{"compound": "BaHf4N6", "space_group": "No. 11", "method": "r2SCAN meta-GGA", "theoretical density [g/cm3]": 9.32, "decomposition energy (negative if stable) [meV/atom]": -52, "cohesive energy [eV/atom]": 6.93}
{"compound": "BiPSr3", "space_group": "No. 14", "method": "r2SCAN+rVV10", "theoretical density [g/cm3]": 4.79, "decomposition energy (negative if stable) [meV/atom]": 62, "cohesive energy [eV/atom]": 3.54}
{"compound": "Sb2SiTe4", "space_group": "No. 166", "method": "HSE06+D3", "theoretical density [g/cm3]": 6.59, "decomposition energy (negative if stable) [meV/atom]": 82}
{"compound": "Cu2LaO4", "space_group": "No. 15", "method": "r2SCAN meta-GGA", "theoretical density [g/cm3]": 6.51, "decomposition energy (negative if stable) [meV/atom]": -13}
{"compound": "Ag2CuNaTe2", "space_group": "No. 160", "method": "r2SCAN meta-GGA", "theoretical density [g/cm3]": 6.36, "decomposition energy (negative if stable) [meV/atom]": 63, "cohesive energy [eV/atom]": 2.85, "DOS at the Fermi level [per eV per atom]": 0.01}
{"compound": "Li2NaSb", "space_group": "No. 225", "method": "r2SCAN+rVV10", "theoretical density [g/cm3]": 3.38, "decomposition energy (negative if stable) [meV/atom]": -15, "cohesive energy [eV/atom]": 2.49}
{"compound": "Nb3SiTe6", "space_group": "No. 62", "method": "r2SCAN+D4", "theoretical density [g/cm3]": 6.74, "decomposition energy (negative if stable) [meV/atom]": -2, "DOS at the Fermi level [per eV per atom]": 0.35, "expt.": "density 6.991 g/cm³ (orthorhombic, single crystal, calculated from X-ray cell)"}
{"compound": "FeMoTa6", "space_group": "No. 200", "method": "r2SCAN meta-GGA", "theoretical density [g/cm3]": 15.00, "decomposition energy (negative if stable) [meV/atom]": 107, "cohesive energy [eV/atom]": 7.24, "DOS at the Fermi level [per eV per atom]": 0.99}
{"compound": "RhSb2", "space_group": "P21/c", "method": "r2SCAN meta-GGA", "theoretical density [g/cm3]": 8.64, "decomposition energy (negative if stable) [meV/atom]": -35, "cohesive energy [eV/atom]": 3.99, "expt.": "density 8.89 g/cm³ (X-ray)"}
{"compound": "BLi2NaO3", "space_group": "No. 59", "method": "r2SCAN meta-GGA", "theoretical density [g/cm3]": 2.27, "decomposition energy (negative if stable) [meV/atom]": 21, "cohesive energy [eV/atom]": 5.03, "expt.": "BLi2NaO3 (P21/c): density 2.32 g/cm³ (single crystal, calculated from the measured cell, X-ray diffraction)"}
{"compound": "MgGa2SiAs4", "space_group": "I-42m", "method": "r2SCAN+rVV10", "theoretical density [g/cm3]": 4.46, "decomposition energy (negative if stable) [meV/atom]": 15, "cohesive energy [eV/atom]": 3.53}
{"compound": "cubic perovskite CrO3Sr", "method": "r2SCAN meta-GGA", "theoretical density [g/cm3]": 5.63, "decomposition energy (negative if stable) [meV/atom]": 23, "cohesive energy [eV/atom]": 5.44, "DOS at the Fermi level [per eV per atom]": 0.45}
{"compound": "GaZn3Zr2", "space_group": "No. 166", "method": "r2SCAN meta-GGA", "theoretical density [g/cm3]": 7.45, "decomposition energy (negative if stable) [meV/atom]": 14, "cohesive energy [eV/atom]": 3.56, "DOS at the Fermi level [per eV per atom]": 0.36}
{"compound": "Y5SnS4", "space_group": "I4/m", "method": "r2SCAN+rVV10", "theoretical density [g/cm3]": 5.04, "decomposition energy (negative if stable) [meV/atom]": 47, "cohesive energy [eV/atom]": 5.75, "DOS at the Fermi level [per eV per atom]": 0.35}
{"compound": "Er3In4Li", "space_group": "No. 229", "method": "r2SCAN+rVV10", "theoretical density [g/cm3]": 8.27, "decomposition energy (negative if stable) [meV/atom]": 27, "DOS at the Fermi level [per eV per atom]": 0.55}
{"compound": "Dy5Zn3", "space_group": "No. 123", "method": "r2SCAN meta-GGA", "theoretical density [g/cm3]": 8.46, "decomposition energy (negative if stable) [meV/atom]": 28, "DOS at the Fermi level [per eV per atom]": 1.00}
{"compound": "Hf14O32ReZr", "space_group": "No. 1", "method": "r2SCAN meta-GGA", "theoretical density [g/cm3]": 9.85, "cohesive energy [eV/atom]": 7.66}
{"compound": "BaSi", "space_group": "No. 63", "method": "r2SCAN meta-GGA", "theoretical density [g/cm3]": 4.35, "decomposition energy (negative if stable) [meV/atom]": -30, "cohesive energy [eV/atom]": 3.88, "DOS at the Fermi level [per eV per atom]": 0.24, "expt.": "density 4.433 g/cm³ (X-ray)"}
{"compound": "perovskite LaO3Rh", "method": "r2SCAN+rVV10", "theoretical density [g/cm3]": 7.75, "cohesive energy [eV/atom]": 6.17, "expt.": "density 7.866 g/cm³ (perovskite, from unit-cell volume)"}
{"compound": "CaPb7Al16Te32", "space_group": "I422", "method": "HSEsol", "theoretical density [g/cm3]": 5.75, "decomposition energy (negative if stable) [meV/atom]": 6}
{"compound": "pyrochlore Nd2O7Pt2", "method": "r2SCAN+rVV10", "theoretical density [g/cm3]": 9.34, "decomposition energy (negative if stable) [meV/atom]": -80}
{"compound": "B8CCo9Ga", "space_group": "No. 63", "system": "NSP calculation", "method": "r2SCAN meta-GGA", "theoretical density [g/cm3]": 7.56, "cohesive energy [eV/atom]": 5.42, "DOS at the Fermi level [per eV per atom]": 0.54}
{"compound": "NiAs-type PtBi", "space_group": "P63/mmc", "method": "r2SCAN meta-GGA", "theoretical density [g/cm3]": 14.53, "decomposition energy (negative if stable) [meV/atom]": -56, "DOS at the Fermi level [per eV per atom]": 0.45}
{"compound": "Cu2Na2S4Th", "space_group": "No. 12", "method": "r2SCAN meta-GGA", "theoretical density [g/cm3]": 4.70, "decomposition energy (negative if stable) [meV/atom]": 28, "cohesive energy [eV/atom]": 4.41}